First-principles data

A sheet of HfSSe (P21/m) (1 layer) was studied in PBE+D3(BJ), where its electron affinity χ equals 5.0 eV.
A 2D sheet of trigonal InGaS₂ (P3̄m1) (3 layers) was studied in PBEsol+D3(BJ) (remark: doubtful), where its electron affinity χ equals 4.7 eV.
Within PBEsol, the (112̄0) facet of trigonal GaBSb₂ (P3m1) (4.0 Å film) is found to have an electron affinity χ of 4.2 eV.
Within LDA, a sheet of hexagonal GaTe (P63/mmc) (1 layer) is found to have an electron affinity χ of 4.1 eV.
The (112̄0) facet of akimotoite (magnesium metasilicate) (4.7 Å film) was studied in r2SCAN, where its electron affinity χ equals 2.3 eV.
The (112̄0) facet of wurtzite copper(I) chloride (P6₃mc) (3.7 Å film) was studied in LDA, where its electron affinity χ equals 3.4 eV.
The (11-20) surface of ZnGeN2 (P3m1) (4.8 Å film) was studied in PBEsol, where its electron affinity χ equals 5.1 eV.
Within rev-vdW-DF2, a 2D sheet of orthorhombic tungsten difluoride dioxide (Cmcm) (2 layers) is found to have an electron affinity χ of 6.6 eV.
Within rev-vdW-DF2, a 2D sheet of rhombohedral SnSb₂Te₄ (R3̄m) (2 layers) is found to have an electron affinity χ of 4.5 eV.
The (112̄0) facet of trigonal HgCdSTe (P3m1) (4.4 Å film) was studied in r2SCAN, where its electron affinity χ equals 3.7 eV.
Within PBEsol, the (11-20) surface of Sc3InN4 (R-3m) (6.4 Å film) is found to have an electron affinity χ of 3.1 eV.
Within r2SCAN, the (112̄0) facet of trigonal Ga₂AlAs₂Sb (P3m1) (8.2 Å film) is found to have an electron affinity χ of 4.0 eV.